compound	space group	case	theory	result
tetragonal La2Pt4AlSi3	P-4m2	-	r²SCAN	magnetic moment 0.0 μ_B/atom
tetragonal CdGa2SiN4	I-42m	-	r²SCAN	K_0 194 GPa
triclinic Cu2ZnGeTe2S2	P1	-	the study of doping limits (r2SCAN, against HSE06's band edges)	p-type doping limit above the VBM 0.00 eV; n-type doping limit below the conduction band minimum 0.73 eV
monoclinic Tm5Te8	C2/m	-	r2SCAN+rVV10	average volume per atom 34 Å³ per atom
trigonal HfMn3	P3m1	-	r²SCAN	average volume per atom 16 Å³ per atom
CaSnN2	Pna21	-	HSE	magnetic moment 0.0 μ_B/atom
monoclinic Ta6NbW3(113) surface	P2_1/m	-	r²SCAN	E_surf 2.8 J/m²
hexagonal SrBe3O4	P-62c	-	DD-RSH-CAM with spin-orbit coupling	calculated band gap 7.7 eV
hexagonal Zr5In3Si(0001) surface	P6_3/mcm	-	r2SCAN+rVV10	work function Φ 3.7 eV
cubic NiGe	P2_13	-	r²SCAN	magnetic moment 0.0 μ_B/atom
tetragonal Ba8MgZn7As8F8	I-4m2	-	r2SCANh	ρ 5.60 g cm⁻³; E_hull (compound itself excluded from the hull) -1 meV atom⁻¹
rhombohedral Sc6ReO12	R-3	-	r2SCAN+rVV10	ρ 5.05 g cm⁻³; E_hull (compound itself excluded from the hull) 4 meV atom⁻¹; cohesive energy 7.01 eV atom⁻¹
YAg3Te3	R-3	-	r²SCAN	K_0 40 GPa
rhombohedral Hf2BeAl3	R-3m	-	r²SCAN	ρ 7.72 g cm⁻³; E_hull (compound itself excluded from the hull) -1 meV atom⁻¹; cohesive energy 5.04 eV atom⁻¹; DOS(E_F) 0.31 per eV per atom
Ta7Nb8PtC16	P-1	-	r²SCAN	ρ 11.08 g cm⁻³; E_hull (compound itself excluded from the hull) 150 meV atom⁻¹; cohesive energy 7.84 eV atom⁻¹; DOS(E_F) 0.33 per eV per atom
cubic La3Sc5O12	Ia-3d	-	HSE	magnetic moment 0.0 μ_B/atom
Ni2Ga2Ge	P-3m1	(02-21) surface, no spin	r²SCAN	E_surf 1.1 J/m²
tetragonal HfNi2Si2	I4/mmm	-	r²SCAN	magnetic moment 0.0 μ_B/atom
TiFeNi6	P4/mmm	-	r²SCAN	formation energy -0.3 eV atom⁻¹
TiMo7S16	Cm	-	HSE	bandgap calculated with spin–orbit coupling (SOC) 0.00 eV
monoclinic Sc5GeS5	C2/m	-	r²SCAN	ρ 3.48 g cm⁻³; E_hull (compound itself excluded from the hull) 5 meV atom⁻¹; cohesive energy 5.49 eV atom⁻¹; DOS(E_F) 0.21 per eV per atom
orthorhombic CdZn7In8Al8O32(111) surface	Fmm2	-	r²SCAN	E_surf 1.4 J/m²
orthorhombic Rb3Au7(010) surface	Cmmm	-	r²SCAN	work function Φ 3.4 eV
Mg2Ag5Al	Pbam	-	RPBE	O adsorption energy (RPBE) -0.661 eV
orthorhombic RbSn3As3	Pnma	-	r2SCAN+rVV10	ρ 5.28 g cm⁻³; E_hull (compound itself excluded from the hull) -46 meV atom⁻¹; cohesive energy 3.25 eV atom⁻¹
La4Au3Ge	Pmm2	-	r²SCAN	K_0 67 GPa
Al2SnO5	Cmcm	-	PBE0	average volume per atom 11 Å³ per atom
cubic Co3Ni12Si32	Im-3m	no spin	r²SCAN	ρ 4.84 g cm⁻³; cohesive energy 5.01 eV atom⁻¹; DOS(E_F) 0.242 per eV per atom
tetragonal Sc5Ru4Au	P4/mmm	-	r²SCAN	magnetic moment 0.0 μ_B/atom
scheelite-type ThGeO4	-	-	r2SCAN, averaged at 300 K, over all directions	direction-averaged hole mass 3.20 m0
cubic Sc6Mg2C(331) surface	Fm-3m	-	GGA-PBEsol	E_surf 1.4 J/m²
Ac3AlS6	Cmc21	-	r2SCAN+rVV10	K_0 60 GPa